formula & space group & system & theory & remark & result \\
\hline
Ag4CuNiSn2 & Pm & -0.5% uniaxial strain along [100] & BLYP & doubtful: it relaxed to a cell whose proportions differ from the given one's by over 8% & density of states within about 0.2 eV of the Fermi energy 0.394 states/eV per atom; energy difference ΔE with respect to the unstrained lattice 0.030 meV atom⁻¹; uniaxial normal stress (compression negative) -0.114 GPa \\
CoMgTi₂ & F4̄3m & - & PBEsol+SOC & - & density of states within about 0.2 eV of the Fermi energy 1.278 states/eV per atom; largest on-site spin moment 0.799 Bohr magnetons; maximum on-site orbital magnetic moment (absolute value) 0.028 Bohr magnetons \\
MoW₆ & C2/m & pressurized to 12 GPa & PBEsol & - & density of states within about 0.2 eV of the Fermi energy 0.484 states/eV per atom \\
Y3Au2Cd3 & P-62m & - & SG4 & doubtful & density of states within about 0.2 eV of the Fermi energy 0.813 states/eV per atom \\
A15 IrNb₃ & - & - & LDA & - & density of states within about 0.2 eV of the Fermi energy 0.683 states/eV per atom \\
MgVF6 & R-3 & - & GAM & - & density of states within about 0.2 eV of the Fermi energy 0.921 states/eV per atom; DOS spin polarization near EF 100 %; largest on-site spin moment 1.042 Bohr magnetons \\
FePdTi₂ & P4/mmm & - & vdW-DF-cx & - & density of states within about 0.2 eV of the Fermi energy 1.039 states/eV per atom; mean Fermi speed 3.544 10⁵ m/s; DOS spin polarization near EF 9.56 %; largest on-site spin moment 0.882 Bohr magnetons \\
MgIn2S3 & P-3m1 & - & PBEsol & - & density of states within about 0.2 eV of the Fermi energy 0.373 states/eV per atom; shear modulus (VRH average) 28.12 GPa; E_Hill 74.21 GPa; stiffness matrix element C11 104.3 GPa; stiffness matrix element C12 43.76 GPa; stiffness matrix element C13 53.63 GPa \\
Mn₄SiV₃ & R3̄m & - & r2SCAN & doubtful & density of states within about 0.2 eV of the Fermi energy 0.372 states/eV per atom; DOS spin polarization near EF -85.76 %; largest on-site spin moment 1.184 Bohr magnetons \\
AsBiTl₂ & I4̄2d & biaxial ε∥ = -1.2%, (110) plane & SG4 & - & density of states within about 0.2 eV of the Fermi energy 0.173 states/eV per atom \\
Ag₃AuLa₄ & P4/mmm & pressurized to 1 GPa & LAK & - & density of states within about 0.2 eV of the Fermi energy 0.960 states/eV per atom \\
Se₄Te₃ & C2/m & pressurized to 6 GPa & PBEsol+D3 & - & density of states within about 0.2 eV of the Fermi energy 0.382 states/eV per atom \\
Al₂Ru₅Ti₃ & P4/mmm & at the lattice parameters of Ti₃Co₅Al₂ & r2SCAN & doubtful & density of states within about 0.2 eV of the Fermi energy 0.376 states/eV per atom \\
AuTi₂Zr₂ & Cmmm & - & r2SCAN+SOC & - & density of states within about 0.2 eV of the Fermi energy 1.066 states/eV per atom \\
Mo₂ReS₄Se₂ & Cm & biaxial ε∥ = +1.5%, (001) plane & r2SCAN+D3(BJ) & doubtful: the average over energy may be far from the value at the Fermi level itself, and can even change the other way & density of states within about 0.2 eV of the Fermi energy 0.541 states/eV per atom \\
CeCu2Sn2 & I4/mmm & - & HSE06 & doubtful: the cells may be in different spin or electronic states, so their differences needn't come from the stated change & density of states within about 0.2 eV of the Fermi energy 0.255 states/eV per atom \\